According to GW (G₀W₀@PBE), smithsonite (zinc(II) carbonate) (space group R3̄c, No. 167) (ε_biax = -3% in the (101̄0) plane) has a theoretical min. direct gap of 7.099 eV.

According to DFT-PBE, KLaZr2O6 (space group P4/mmm) (on the lattice of KLaTi2O6) has a theoretical E_gap of 3.20 eV.

According to DFT-PBE, hafnium germanate (space group P4̄2₁m, No. 113) has a directionally averaged hole effective mass (harmonic mean) of 1.946 m0.

At the HSE06@PBE level, a sheet of BiSbTe3 (remark: doubtful) shows a VBM depth below vacuum of 5.28 eV.

According to DFT-PBEsol, W₃MoSi₈ (space group P2/m, No. 10) has a ΔHf of -0.49 eV atom⁻¹.

According to PET-OMAD-S (machine-learned potential), HgCdS₂ (space group P6₃mc, No. 186) has a GH of 15.28 GPa, an aggregate Young's modulus Y (VRH) of 42.23 GPa, an elastic stiffness c11 of 82.17 GPa, an elastic stiffness c12 of 53.66 GPa, an elastic stiffness c13 of 42.77 GPa and an elastic stiffness c33 of 93.18 GPa.

At the HSE06@PBE level, GeSiO₄ (space group P2, No. 3) shows a theoretical min. direct gap of 6.428 eV.

According to DFT-PBEsol, Ir₂GeSi (space group Pmn2₁, No. 31) (uniaxial strain ∥ [100]: -2%) has a cell length a of 3.293 Å, a b of 5.611 Å, a c-axis length of 6.332 Å, a density ρ of 13.77 g/cm³, an avg. NN distance rNN of 2.451 Å and a smallest first-neighbour distance of germanium of 2.475 Å.